Within BEEF-vdW, Nb4GaSi (space group I422) is found to have a calculated electronic band gap of 0.00 eV.
Within DFT-r2SCAN, Hf2Sn (space group P63/mmc) is found to have a theoretical density of 12.35 g/cm3, an average distance from each atom to its closest neighbor of 2.909 Å, an a-axis length of 4.998 Å, a cell length c of 5.912 Å and an average Hf-site bond length (first coordination sphere) of 3.153 Å.
Within SevenNet-l3i5 (machine-learned potential), Ti6AlSb2 (space group P-62m) (remark: doubtful: it relaxed to a cell whose proportions differ from the given one's by over 8%) is found to have a polycrystalline shear modulus in the Voigt-Reuss-Hill approximation of 22.67 GPa, an isotropic Young's modulus in the Voigt–Reuss–Hill (VRH) scheme of 63.85 GPa, a stiffness matrix element C11 of 144.1 GPa, a stiffness matrix element C12 of 120.9 GPa, a stiffness matrix element C13 of 104.4 GPa and a stiffness matrix element C33 of 118.2 GPa.
Hf2RuRh (space group Fm-3m) was studied in SevenNet-l3i5 (machine-learned potential), where its wavenumber of the lowest-lying optical phonon at the Brillouin zone centre (negative if imaginary) equals 62.36 1/cm.
Within DFT-HSE06, CaAg5Ga (space group I-4m2) is found to have a calculated electronic band gap of 0.00 eV.
Within HSE12s, AgRh2Si (space group P4/mmm) is found to have a density of electronic states g(E) within roughly 0.2 eV on either side of the Fermi level of 0.346 states/eV per atom and a mean magnitude of the group velocity on the Fermi surface of 6.432 10⁵ m/s.
Within LAK, WAg2Cu (space group P4/mmm) is found to have a calculated electronic band gap of 0.00 eV.
MgNiPdAl (space group I4/mmm) was studied in LAK, where its density of electronic states g(E) within roughly 0.4 eV on either side of the Fermi level equals 0.428 states/eV per atom.